Computed values

amorphous In-Zn-O with In:Zn = 1:1, O atom (bonded to 2 In and 2 Zn; 3.02 Å from the defect) at an O vacancy with one H 4.6 Å away (charge -1; as H on metal; the missing O was bonded to 3 In and 1 Zn; the metals nearest to the vacant site are In at 1.7 Å, In at 2.3 Å, In at 2.5 Å, In at 2.5 Å and Zn at 3.5 Å)
functional: r²SCAN
remark: such values missed their lab check; a learned potential made the glass; it may ionize in a larger cell; metals trap two of the electrons, and in HSE06 such forms are almost never as stable as charge +1
¹⁷O quadrupole coupling C_Q (eQV_zz/h): 6.49 MHz
η_Q: 0.34

the gas-phase protolysis Ta(CH3O)I4 + CH3OH → Ta(CH3O)2I3 + HI
functional: PW6B95-D3(BJ)//ωB97X-D3(BJ)
remark: the same calculation in ωB97M-V missed its lab check on activation energies
enthalpy barrier at 298 K with respect to the free reactants on the singlet potential energy surface: -8.0 kJ/mol

α-cristobalite SiO₂(101) surface with 4.9 single silanol groups/nm², reaction O-AlMe(OiPr)* + OH → O-Al(OiPr)(CH2)* + H2O (hydrogen abstraction by a radical; following O-H* + AlMe2(OiPr) → O-AlMe(OiPr)* + CH4; the grafted Al is bonded to one O and one OH of the surface), slab area 1.63 nm² per cell
functional: r2SCAN+rVV10
remark: not checked against measurements; no saddle was found
E_act, referenced to the start of the path: 0.00 eV
overall energy barrier including desorption (largest rise from any state to a subsequent one): 0.97 eV

aqueous-phase scission of the silicon–oxygen bond in Si(OSiH₃)F₂-OSiH₃ (a molecular model for SiO₂) by the F⁻ ion, explicit solvation by 2 further H2O, 1 mol dm⁻³ etchant, associative mechanism as an alternative to the lowest route found
functional: r2SCAN-D4/SMD//B3LYP-D4
remark: this method missed its lab check; rough, as a constrained structure stands in for a saddle
Gibbs free energy of activation ΔG‡ at 25 °C for the greatest climb from the reactants or any previously reached minimum: 52.0 kJ/mol

reaction Pt(PF3)* → Pt* + PF3* on Si-terminated PtSi(011) (axes b < a < c) precovered with 12.7 Pt per nm², cell cross-section 1.58 nm^2
functional: optB88-vdW//rev-vdW-DF2
remark: the same calculation in rev-vdW-DF2 missed its lab check on clean surfaces' barriers; the surface itself rearranges; the layer rearranges into a lower form than its reference; an adsorbed state may be short-lived; the layer has a lower arrangement that the search missed; the barrier may be far too high, as the path may not begin at the reactant's lowest pose; counts from the reactant's rearranged layer; the top may be too high, as its layer is in a higher form than the reactant's; the layer is metastable; only an estimate, as no saddle converged
reaction barrier measured from the adsorbed reactant: 0.56 eV

the reaction Co(CH2CHCH2)(CO)3* + O* → Co(CO)3* + CH2CHCH2O* on Co(0001)
functional: r2SCAN+rVV10//rev-vdW-DF2
remark: the same calculation in rev-vdW-DF2 missed its lab check; a ligand is bound by another atom than usual; its magnetic state may differ from rev-vdW-DF2's; only an estimate, as no saddle converged
activation barrier with respect to the separately adsorbed reactants: 1.42 eV

H-covered GaN(0001) surface, reaction AlCH3(g) + H* → AlH(CH3)* (insertion in a surface bond) at a surface Ga atom, H-covered to 0.75 monolayer, 1.05 nm² periodic surface cell
functional: r2SCAN+rVV10
d(Al-Ga) of the new bond, product: 2.47 Å
d(Al-H) of the new bond, product: 1.58 Å

RhCp(CO)2 adsorbed on Rh(211) precovered with 11.2 H per nm², 1.78 nm² cell
functional: r2SCAN+rVV10//rev-vdW-DF2
remark: the same calculation in rev-vdW-DF2 missed its lab check on clean surfaces; an adsorbate's ring lies on the surface, and has nearly left its metal; the slab's lower magnetic state isn't used
ΔE_ads (negative for stable adsorption): -4.30 eV

amorphous In-Zn-O with In:Zn = 1:5, O atom (neighbours Zn at 1.86 Å (which has 4 O), Zn at 1.90 Å (4 O), Zn at 1.91 Å (5 O)), quenched configuration 6, free of defects, after an energy-lowering rearrangement, broadening width 1 eV, measured ZnO peak used as the energy calibration standard
functional: r2SCAN with a full core hole
remark: such values missed their lab check; a learned potential made the glass
photon energy at which the O K-edge absorption cross section first reaches 0.25 Mb: 531.55 eV
absorption-weighted mean photon energy ⟨E⟩ at the O K edge from 528 to 548 eV: 538.76 eV
energy position of peak 1 of 3 in the O K-edge X-ray absorption near-edge structure: 534.2 eV
O K-edge absorption peak energy (2nd of 3 peaks): 536.6 eV
energy of the 3rd of 3 peaks in the O K-edge XAS spectrum: 546.8 eV

F on O's site in amorphous In-Ga-Zn oxide (In:Ga:Zn = 3:1:2), at an O site originally bonded to Ga at 1.95 Å, In at 2.08 Å, In at 2.19 Å, In at 2.27 Å
functional: HSE06 (relaxed in HSE06)
remark: a learned potential made the glass; not checked against measurements; one site in one model
Fermi level, counted upwards from the conduction band minimum, at which the ion takes two electrons and parts into a neutral O vacancy and a distant ion (charge +1): -0.02 eV

unsupported w-ZnO(0001) film (P6_3mc, 7 cation layers), p(2×2), +P face capped with 2 OH⁻ and −P face with 2 H⁺, 1 Mg on Zn sites per 36 Å², dopants in the top cation layer of the −P face
functional: r2SCAN+rVV10
remark: not checked against measurements
average effective coordination number of Mg: 3.9
mean Mg bond distance: 1.942 Å
mean Mg Bader charge: 1.66 e
average change in bond vectors far from the dopants: 0.00 Å

sinoite (disilicon dinitride oxide), Al(Si)-Al(Si), charge +1, spin 3/2, about C1 symmetry, nucleus: Al with 1 O at 1.68 Å and 3 N at 1.80 to 1.90 Å, part of the defect, 1.86 Å from the atom with the most spin
functional: DD-PBE0 on HSE06 geometries
spin-up minus spin-down electron count in the atom's Voronoi cell: 0.001 electrons

2H-MoS2 in P63/mmc, Cl on S's site next to N on S's site, 2H polytype, at the measured lattice, charge 0, C3v symmetry, local vibrational mode: the 3rd highest of 3, mostly of atoms other than the defect's N, in a phonon gap
functional: r²SCAN
kinetic energy fraction of the mode localised on the largest contributor of the 3 Mo neighbours at 1.99 Å from the defect N: 0.24
2nd highest kinetic energy distribution (KED) fraction among the 3 molybdenum atoms 1.99 Å from the defect's nitrogen: 0.17
3rd largest fractional contribution to the mode kinetic energy among the 3 Mo neighbors 1.99 Å away from the N of the defect: 0.17
fractional contribution of the defect's nitrogen atom to the kinetic energy of the mode: 0.03

first transition state for Si–N bond cleavage in SiF₃-NHSi(CH₃)₃ (SiCN cluster model) by H₃PO₄ in water, 3 further explicit waters, etchant at 1 mol/L, associative path; at this point: Si-O forms
functional: ωB97M-V/SMD//B3LYP-D4
Wiberg bond index (WBI) for the Si-N bond to the departing group: 0.87
partial charge on the central Si from IAO population analysis: 1.99 e
leaving N atom charge (IAO): -1.18 e
Wiberg index of the developing Si···O bond: 0.23

substitutional Ni on the W site with an adjacent H adatom in freestanding single-layer 2H-WS₂
functional: r2SCAN+rVV10 + SOC
remark: such values missed their lab check
(−1/−2) double acceptor level above the valence band: 2.29 eV
(−1/−2) double acceptor level below the conduction band: -0.58 eV
(-1/-2) charge transition level relative to the vacuum level: -3.44 eV

a-SiBCN containing 8 at.% H (Si₂₈B₂₄N₅₄C₈H₁₀ cell), reaction Si-N + CH3OH → Si-OCH3 + H-N of one molecule with one Si-N bond, after reaction at a single typical 1.79 Å bond, target Si originally 4-fold coordinated by N, leaving N 3-fold by Si at 114° and 132° to the bond
functional: r2SCAN+rVV10
remark: the glass is a bond-switching model; other bonds change too; the attacked bond doesn't fully break
q_Bader(attacked Si): 3.08 e
partial charge (Bader) on the leaving N: -2.01 e
q_Bader(O of the molecule): -1.44 e
q_Bader(transferred H): 0.45 e

AbC CbA-stacked PtSSe/SnS₂ heterobilayer with PtSSe on top, ordered Se-Pt-S from the bottom, atomic planes listed from the bottom, A/B/C for anions, layers strained to share one in-plane unit cell
functional: rev-vdW-DF2
remark: not checked against measurements
potential step (top vacuum minus bottom vacuum): -733.3 mV

the reactant complex of the gas-phase protolysis Ta((CH3)3CN)(N(CH3)2)3 + CH3CH(CH3)OH → Ta(CH3CH(CH3)O)((CH3)3CN)(N(CH3)2)2 + HN(CH3)2, singlet
functional: PBE0-D3(BJ)//ωB97X-D3(BJ)
remark: not checked against measurements
enthalpy at 298 K with respect to the infinitely separated reactants: -32.8 kJ/mol

O(2×2)/Ru(0001) surface with hcp-site O at 1/4 ML coverage, Si atom (in a molecule with no bond to the surface; bonded to O and 3 C) of intact adsorbed SiMe3(OEt), surface coverage 0.99 nm⁻²
functional: r2SCAN ΔSCF on r2SCAN+rVV10 geometries
remark: not checked against measurements
initial-state part of the Si 2p3/2 shift (relative to Si bonded to O and 3 C in gaseous SiMe3(OEt), after adding the adsorbate-free surface's work function): 1.44 eV

cubic yttrium oxide, Hf(Y)-Ge(Y), charge -1, spin 1/2, on the Y site with 6 O at a mean 2.28 Å and the Y site with 6 O at a mean 2.28 Å, about C1 symmetry, nucleus: Y with 6 O at 2.20 to 2.35 Å, 3.42 Å from the atom with the most spin
functional: r2SCAN on HSE06 geometries
remark: the isotropic part lacks core polarization
isotropic part of the ⁸⁹Y hyperfine tensor: -8.39 MHz
Y-89 axial HFCC b (A∥ = a_iso + 2b): -1.83 MHz

SiBr₃I(ads) → SiBr₃(ads) + I(ads) on tetragonal MoSi₂(110) (Mo/Si termination)
functional: rev-vdW-DF2
remark: not checked against measurements
Δ_rE for separately adsorbed species: -0.59 eV

zinc-blende gallium antimonide in F4̄3m, Bi(Ga)
functional: DD-RSH-CAM
remark: an unsure finite-size correction; spin-orbit coupling matters here, and is left out
(+1/0) donor level above the valence band: 0.42 eV
donor ionization energy (+1/0): 0.60 eV

polar orthorhombic (Pca21) ZrO2 with Mg on 3.12% of the cation sites, compensating vacancies on 1.56% of the O sites and uncompensated vacancies on 1.56% of the O sites, stress-free, one quasi-random Zr31MgO62 cell, lowest unconstrained path found for polarization reversal in 32 formula units
functional: GGA-PBEsol
remark: not checked against measurements; may be too high; a path that begins at a vacancy wasn't tried
switching barrier E_b: 33.7 meV per formula unit

4H-silicon carbide, Fᵢ-V(Si), lowest-energy configuration for each charge state
functional: DD-r2SCAN
remark: the spin is unsure; not checked against measurements
acceptor ionization energy (0/−1): 2.07 eV
pressure coefficient of the (0/-1) charge transition level with respect to the valence band edge: -1 meV/GPa
pressure coefficient of the (0/-1) transition level relative to the conduction band, as depth below the CBM: 4 meV/GPa